Computed values

the aqueous conversion of [Cd(C3H2O4)2(H2O)3]²⁻ (octahedral, singlet, ligand bound by 3 carboxyl O) to [Cd(C3H2O4)2(H2O)]²⁻ (square pyramidal, singlet, ligand bound by 4 carboxyl O) (balanced by liquid water; ligand, in any protonation state: malonate) was studied in r2SCAN-D4/SMD//B3LYP-D4 with no outer waters (remark: not checked against measurements), where its standard-state Gibbs free energy change (25 °C) equals 5.4 kJ/mol.

Within r2SCAN-D4/SMD//B3LYP-D4 with no outer waters, the aqueous conversion of [Ce(C6H15NO3)(H2O)5]³⁺ (capped square antiprismatic, doublet, ligand bound by 3 alcohol OH and 1 amine N, protonated at coordinated alcohol O ×3) to [Ce(C6H15NO3)(H2O)4]³⁺ (dodecahedral, doublet, ligand bound by 3 alcohol OH and 1 amine N, protonated at coordinated alcohol O ×3) (balanced by liquid water; ligand, in any protonation state: triethanolamine) (remark: not checked against measurements; Ce's f orbital was held fixed, which can move it by several kJ/mol) is found to have a standard-state Gibbs free energy change (25 °C) of 1.7 kJ/mol.

Within ωB97M-V/SMD//B3LYP-D4 with no outer waters, the aqueous conversion of [Ru(H2PO4)(OH)3(H2O)2] (octahedral, triplet, ligand bound by 1 phosphoryl O, protonated at phosphoryl O ×2) to [Ru(H2PO4)(OH)3(H2O)2] (octahedral, singlet, ligand bound by 1 phosphoryl O, protonated at phosphoryl O ×2) (ligand, in any protonation state: phosphate) (remark: not checked against measurements) is found to have a standard-state Gibbs free energy change (25 °C) of 22.6 kJ/mol.

Within LC-ωPBE-D3(BJ)/SMD//B3LYP-D4 with no outer waters, the aqueous conversion of [VO(C2H4NO2)(H2O)3]⁺ (distorted octahedral, doublet, ligand bound by 1 amine N and 1 carboxyl O) to [VO(C2H4NO2)(H2O)2]⁺ (square pyramidal, doublet, ligand bound by 1 amine N and 1 carboxyl O) (balanced by liquid water; ligand, in any protonation state: glycinate) (remark: not checked against measurements) is found to have a standard-state Gibbs free energy change (25 °C) of 6.4 kJ/mol.

Within ωB97M-V/SMD//B3LYP-D4 with no outer waters, the aqueous conversion of [Ce(H3SiO4)2(H2O)6]⁺ (square antiprismatic, doublet, ligand bound by 2 O, protonated at O ×6) to [Ce(H3SiO4)2(H2O)5]⁺ (capped trigonal prismatic, doublet, ligand bound by 2 O, protonated at O ×6) (balanced by liquid water; ligand, in any protonation state: silicate) (remark: not checked against measurements) is found to have a standard-state Gibbs free energy change (25 °C) of -3.2 kJ/mol.

Within LC-ωPBE-D3(BJ)/SMD//B3LYP-D4 with no outer waters, the aqueous conversion of [VO(C3H2O4)(H2O)3] (distorted octahedral, doublet, ligand bound by 2 carboxyl O) to [VO(C3H2O4)(H2O)2] (square pyramidal, doublet, ligand bound by 2 carboxyl O) (balanced by liquid water; ligand, in any protonation state: malonate) (remark: not checked against measurements) is found to have a standard-state Gibbs free energy change (25 °C) of -1.5 kJ/mol.

Within ωB97M-V/SMD//B3LYP-D4 with no outer waters, the aqueous conversion of [Zn(C2H2N3)(C2H3N3)(H2O)4]⁺ (octahedral, singlet, ligand bound by 2 ring N, protonated at ring N) to [Zn(C2H2N3)(C2H3N3)(H2O)3]⁺ (trigonal bipyramidal, singlet, ligand bound by 2 ring N, protonated at ring N) (balanced by liquid water; ligand, in any protonation state: 1,2,4-triazole) (remark: not checked against measurements) is found to have a standard-state Gibbs free energy change (25 °C) of -4.0 kJ/mol.

Within r2SCAN-D4/SMD//B3LYP-D4 with no outer waters, the aqueous conversion of [HfCl3(H2O)4]⁺ (pentagonal bipyramidal, singlet) to [HfCl3(H2O)3]⁺ (octahedral, singlet) (balanced with H2O(l)) (remark: not checked against measurements) is found to have a standard-state Gibbs free energy change (25 °C) of 5.8 kJ/mol.

Within r2SCAN-D4/SMD//B3LYP-D4 with no outer waters, the aqueous conversion of [Ca(NH2OH)(OH)(H2O)6]⁺ (dodecahedral, singlet, ligand bound by 1 amine N, protonated at O on N) to [Ca(NH2OH)(OH)(H2O)4]⁺ (octahedral, singlet, ligand bound by 1 amine N, protonated at O on N) (balanced by liquid water; ligand, in any protonation state: hydroxylamine) (remark: not checked against measurements) is found to have a standard-state Gibbs free energy change (25 °C) of -1.4 kJ/mol.

the aqueous conversion of [TeF3(OH)(H2O)] (square pyramidal, singlet) to [TeF3(OH)(H2O)2] (octahedral, singlet) (balanced by liquid water) was studied in ωB97M-V/SMD//B3LYP-D4 with 12 explicit outer waters and a learned potential's vibrations (remark: not checked against measurements; unsure by about 10 kJ/mol), where its standard-state Gibbs free energy change (25 °C) equals 4.0 kJ/mol.

Within LC-ωPBE-D3(BJ)/SMD//B3LYP-D4 with no outer waters, the aqueous conversion of [WO2(C6H5O)(OH)2]⁻ (trigonal bipyramidal, singlet, ligand bound by 1 phenolic O) to [WO2(C6H5O)(OH)2(H2O)]⁻ (octahedral, singlet, ligand bound by 1 phenolic O) (balanced by liquid water; ligand, in any protonation state: phenolate) (remark: not checked against measurements) is found to have a standard-state Gibbs free energy change (25 °C) of 13.4 kJ/mol.

the aqueous conversion of [Zn(NO3)3(H2O)3]⁻ (octahedral, singlet, ligand bound by 3 O) to [Zn(NO3)3(H2O)]⁻ (octahedral, singlet, ligand bound by 5 O) (balanced by liquid water; ligand, in any protonation state: nitrate) was studied in ωB97M-V/SMD//B3LYP-D4 with no outer waters (remark: not checked against measurements), where its standard-state Gibbs free energy change (25 °C) equals -7.4 kJ/mol.

the aqueous conversion of [WOCl(OH)4]²⁻ (octahedral, doublet) to [WO2Cl(OH)2]²⁻ (trigonal bipyramidal, doublet) (balanced with H2O(l)) was studied in PBE0-D3(BJ)/SMD//B3LYP-D4 with no outer waters (remark: not checked against measurements), where its standard-state Gibbs free energy change (25 °C) equals 7.4 kJ/mol.

Within ωB97M-V/SMD//B3LYP-D4 with no outer waters, the aqueous conversion of [NiCl4(H2O)2]⁻ (octahedral, doublet) to [NiCl4]⁻ (tetrahedral, quartet) (balanced with H2O(l)) (remark: not checked against measurements) is found to have a standard-state Gibbs free energy change (25 °C) of -10.7 kJ/mol.

the aqueous conversion of [TiO(C2H3O2)2(OH)2]²⁻ (distorted octahedral, singlet, ligand bound by 3 carboxyl O) to [TiO(C2H3O2)2(OH)2]²⁻ (square pyramidal, singlet, ligand bound by 2 carboxyl O) (ligand, in any protonation state: acetate) was studied in ωB97M-V/SMD//B3LYP-D4 with no outer waters (remark: not checked against measurements), where its standard-state Gibbs free energy change (25 °C) equals 3.6 kJ/mol.